Simulation summary

BaCaZr2O6 (Amm2) by MACE-MPA-0 (machine-learned potential) -> formation energy -3.33 eV/atom
monoclinic Mg4NiPtS8 (C2/m), uniaxial strain ∥ [100]: -1.6% by r²SCAN (remark: doubtful: the average over energy may be far from the value at the Fermi level itself, and can even change the other way) -> density of states within about 0.4 eV of the Fermi level 0.346 states/eV per atom
orthorhombic Ga2TaSbO8 (Cmmm) by MACE-MPA-0 (machine-learned potential) -> bulk modulus 178 GPa
tetragonal MnRh2In (P4/mmm), +2% equibiaxial strain in (001), other strain components zero by rMS-RPBEl -> magnetic moment 1.15 μB/atom
hexagonal NpAlGa (P6/mmm), ordering with P6/mmm symmetry, 40% of pairs unlike by HSE06 -> calculated band gap 0.00 eV
Ru4Co5 (I4/mmm) by r2SCAN+rVV10 -> volume 12.2 Å³/atom
cubic Ti3Si (Fm-3m) by revTPSS -> magnetic moment 0.40 μB/atom
rhombohedral KInI3 (R-3) by N12 -> volume 45.1 Å³/atom
B2 NiTi (Pm-3m), at a pressure of 8 GPa by PBEsol (remark: doubtful: two programs disagree under PBEsol) -> refractive index at 589 nm 2.552
orthorhombic Sr2Cu2GaGe3 (Amm2) by HSE06 -> calculated band gap 0.00 eV
hexagonal LaCu (P6_3/mmc) by WC -> formation energy -0.07 eV/atom
triclinic C20H16Br2 (P-1), (001) biaxial strain, ε = +0.75% by r2SCAN+rVV10 (remark: doubtful) -> electron effective mass 1.58 m_e
Ru2Ni2Cu2AlGa (P4mm) by RPA@PBEsol (remark: doubtful: it includes the strain energy of another functional's geometry) -> formation energy -0.13 eV/atom
tetragonal In2PAs (P-4m2) by HSE06 -> calculated band gap 0.63 eV
ZnSnO3 (R32) by PBEsol+D3(BJ) -> elastic Debye temperature 448.6 K
rhombohedral Au2SnSb2 (R-3m), (0001) biaxial strain, ε = -3% by r2SCAN+SOC -> calculated band gap 0.00 eV
rhombohedral CoAg (R-3m), (0001) biaxial strain, ε = -0.8% by HSE06 -> calculated band gap 0.00 eV
monoclinic BaSi4O9 (C2), same cell size and shape as PbSi4O9 by HSE06 -> calculated band gap 6.51 eV
tetragonal Ti2MnFeNi2Al2 (P-4m2) by PBEsol -> density 6.438 g/cm³, mean distance to the nearest neighbour 2.510 Å, lattice constant a 4.099 Å, lattice constant c 5.801 Å, mean distance from the Ni site to its 8 nearest neighbours 2.511 Å
Ge3Si5 (Fmm2) by PBEsol -> formation energy 0.01 eV/atom
tetragonal Pb2Hg3Te5 (I-4m2) by LDA -> calculated band gap 0.43 eV
tetragonal Cs2InCl5 (P4/mmm), uniaxial strain ∥ [100]: +1% by LDA -> calculated band gap 2.96 eV
trigonal Ge2MgSSe2 (P-3m1) by PET-MAD-S 1.6 (machine-learned potential) -> volume 21.2 Å³/atom
MnFe4Co2Pd (I4/mmm) by r²SCAN -> bulk modulus 163 GPa